NbZn₂Ga (No. 123), neutral Ga vacancy defect, supercell size: 32 atoms, reference: pure elements | PBEsol (remark: doubtful) | formation energy: 2.1 eV
Ca₂Ni₃CuGa₄ (No. 115), neutral Ni vacancy defect (5-fold site), supercell size: 30 atoms, reference: pure elements | r2SCAN+rVV10 | formation energy: 0.8 eV
MoP (P63/mmc), neutral Mo vacancy, under +1% of biaxial strain in the (0001) plane, 36-atom cell, P-rich | PBEsol | formation energy: 0.5 eV
ordered Sc₀.₃₇₅In₀.₂₅Al₀.₃₇₅N (No. 156), neutral In vacancy defect (site 1 of 2), supercell size: 48 atoms, reference: pure elements | MACE-MPA-0 (machine-learned potential) | formation energy: 3.9 eV
Cs₂KMoF₆ (No. 225), neutral Cs self-interstitial, supercell size: 30 atoms, reference: pure elements | r²SCAN | formation energy: 4.8 eV
Zr₃PbO₈ (No. 121), neutral Zr vacancy defect (4-fold site), supercell size: 24 atoms, reference: pure elements | HSE06 | formation energy: 16.8 eV
HfTi₄N (No. 2), neutral Ti vacancy defect (13-fold site), supercell size: 36 atoms, reference: pure elements | r²SCAN | formation energy: 3.2 eV
LiSn₂BiSe₄ (No. 10), neutral Bi-on-Li antisite, supercell size: 32 atoms, reference: pure elements | PET-OMAD-S (machine-learned potential) | formation energy: 1.9 eV